VWSi4 (P4/mmm) / DFT (LDA) / electronic density of states near the Fermi level (within about 0.2 eV) 0.314 states/eV per atom
cubic Zn<sub>3</sub>N<sub>2</sub>, germanium-for-nitrogen substitution (site 1 of 2), site fraction 1/16 / DFT-r2SCAN / total spin moment m<sub>s</sub> of the cell 1.072 μB / largest local spin magnetic moment μ<sub>spin</sub> 0.260 μB
(001) YCu<sub>4</sub> surface (I4/mmm, No. 139), t<sub>film</sub> = 6.7 Å / HISS / E<sub>vac</sub> − E<sub>F</sub> 3.42 eV
inverse Heusler Mn<sub>2</sub>CoGa (F-43m, No. 216), ruthenium-for-cobalt substitution, site fraction 1/8 / DFT-PBEsol (remark: doubtful) / a-axis lattice constant 5.692 Å / average nearest-neighbor distance at the 8-coordinate dopant site 2.520 Å / volumetric strain based on volume per atom 1.514 %
Mg<sub>3</sub>AlSc<sub>2</sub>Cd<sub>2</sub> (Immm, No. 71) / DFT-r2SCAN / volume per atom 20.8 Å³ per atom
Au<sub>2</sub>CuZn<sub>4</sub> (R-3m, No. 166) / WC / electronic density of states near the Fermi level (within about 0.2 eV) 0.275 states/eV per atom
(101) LaTaO<sub>4</sub> surface (I4<sub>1</sub>/a, No. 88), t<sub>film</sub> = 9.7 Å / rSCAN / valence band maximum below the vacuum level 5.64 eV
VWTaC<sub>3</sub> (P3m1, No. 156), tin-for-vanadium substitution, site fraction 1/4 / DFT-r2SCAN / electronic density of states near the Fermi level (within about 0.4 eV) 0.436 states/eV per atom
Na<sub>3</sub>InP<sub>2</sub>O<sub>8</sub> (C2/m, No. 12), neutral oxygen vacancy (site 1 of 3), 42-site supercell, all Δμ = 0 relative to the elemental phases / DFT-PBEsol / E<sub>f</sub> 4.46 eV
HfCoAl<sub>2</sub>, (001) surface slab, about 13 Å thick, orientation given in the ordered crystal's axes, with gallium in place of the outermost aluminum / DFT-PBEsol / E<sub>vac</sub> − E<sub>F</sub> 4.30 eV
NaSr<sub>2</sub>LaS<sub>4</sub> (P2/m, No. 10) / N12 / computed widest band gap in the vicinity of the Fermi level 1.972 eV / computed energy gap between occupied and unoccupied states 1.972 eV
(100) VO surface (P4/nmm, No. 129), t<sub>film</sub> = 9.8 Å / DFT-PBEsol / surface energy γ 0.94 J/m2
Dy2IrRu3Si4 (C222) / DFT-PBEsol / electronic density of states near the Fermi level (within about 0.4 eV) 1.248 states/eV per atom / spin polarization P close to the Fermi level -63.63 % / largest local spin magnetic moment μ<sub>spin</sub> 4.659 μB
Mo<sub>2</sub>Co<sub>3</sub>RhCu<sub>2</sub> (C222, No. 21) / r2SCAN+rVV10 / computed band gap 0.00 eV
(010) LaTaN<sub>2</sub>O surface (Pbcm, No. 57), t<sub>film</sub> = 11.2 Å / TM / valence band maximum below the vacuum level 5.16 eV
LaCuIrGe2 (I-4m2) / DFT-HSE06 / computed band gap 0.00 eV
NaBaAgSnSe<sub>4</sub> (I-4, No. 82), lead-for-sodium substitution, site fraction 1/4 / DFT-HSE06 (remark: doubtful: it includes the strain energy of another functional's geometry) / ΔE<sub>sub</sub> 2.72 eV
MnNiSn (F-43m, No. 216) / optB86b-vdW (remark: doubtful: it includes the strain energy of another functional's geometry) / heat of formation -0.05 eV/atom
Pt5Ni, (010) film, about 12 Å thick, with Cu for the outermost Pt / PBEsol+DMFT / computed band gap 0.00 eV
NaAlF4 (Cmcm), (110) surface, 7.1 Å film / vdW-DF-cx / EA 1.62 eV
PdAu (Pmma, No. 51) / PBEsol+DMFT / largest paramagnetic-state d-shell local moment at long times 0.023 μB / largest instantaneous d-shell moment m<sub>inst</sub> 0.629 μB / mass enhancement m*/m 1.046
MgScAu<sub>2</sub>Si<sub>2</sub> (P-6m2, No. 187), neutral silicon vacancy, 24 atoms per supercell / DFT-r2SCAN / electronic density of states near the Fermi level (within about 0.4 eV) 0.343 states/eV per atom
Rb2NiS2 (Immm) / DFT-PBEsol / heat of formation -0.86 eV/atom
Sr<sub>4</sub>Au<sub>5</sub>Ge<sub>3</sub> (Cm, No. 8), zinc-for-gold substitution (site 4 of 5), site fraction 1/15 / DFT-r2SCAN / ΔE<sub>sub</sub> 0.58 eV